Calculated properties

Q: What does PBEsol give for KNaPuCl6 [Cm]?
A: The shortest K nearest-neighbour distance is 3.004 Å and the maximum distance from K to its first-shell neighbors is 3.166 Å.

Task: estimate the PBEsol result for Lu2CS [R-3m].
Answer: atomic volume 16.8 Å3/atom

Q: What does r2SCAN+rVV10 give for 2H-WTe2 [P63/mmc] (at 3 GPa)?
A: The median of the optical transition energies is 3.633 eV.

Task: estimate the TPSS result for AuAg5Sn6 [P-3m1].
Answer: density of states within about 0.4 eV of the Fermi energy 0.362 states/eV per atom

Task: estimate the MS1 result for MgHgSn2O6 [R3].
Answer: calculated minimum vertical band gap 1.463 eV

Task: estimate the B1WC result for Mg3ZnSTeSe2 [Amm2].
Answer: calculated band gap Eg 1.80 eV

Task: estimate the PBEsol result for KH2PO3S [Cm].
Answer: electron effective mass m* 0.45 m_e

Task: estimate the MACE-MPA-0 (machine-learned potential) result for FeSb2O6 [P-31c].
Answer: atomic volume 11.7 Å3/atom

Q: What does PBEsol give for Pt6GeSi2 [Fmmm] (biaxially strained by +0.8% in the (001) plane)?
A: The density of states within about 0.2 eV of the Fermi energy is 0.257 states/eV per atom, the energy relative to the unstrained structure is 2.484 meV atom⁻¹ and the half-trace of the in-plane stress tensor (compression negative) is 3.301 GPa.

Task: estimate the HSE06 result for Pd12In3Sn [P4/mmm] (on the lattice of Ag12In3Sn).
Answer: density of states within about 0.4 eV of the Fermi energy 0.496 states/eV per atom

Q: What does AM05 give for NiCuAl2 [Imm2]?
A: The density of states within about 0.2 eV of the Fermi energy is 0.393 states/eV per atom and the mean carrier speed at the Fermi energy is 6.486 10⁵ m/s.

Q: What does MS1 give for A15 Mo3Pt?
A: The density of states within about 0.2 eV of the Fermi energy is 1.014 states/eV per atom.

Q: What does ADP (force field) give for Ta7Cu6 [R-3m]?
A: The polycrystalline shear modulus in the Voigt-Reuss-Hill approximation is 38.55 GPa, the VRH Young's modulus is 108.4 GPa, the C11 is 234.8 GPa, the C12 is 143.1 GPa, the C13 is 151.9 GPa and the C33 is 448.8 GPa.

Task: estimate the optB88-vdW result for C12H4P2Se2 [P-1].
Answer: calculated band gap Eg 0.73 eV

Q: What does PBEsol give for Ta2GaSi [P63/mmc]?
A: The atomic volume is 17.1 Å3/atom.

Q: What does MACE-MPA-0 (machine-learned potential) give for tetragonal CaTiO3?
A: The frequency of the lowest Γ-point optical mode (negative values denote imaginary frequencies) is -115.9 cm^-1.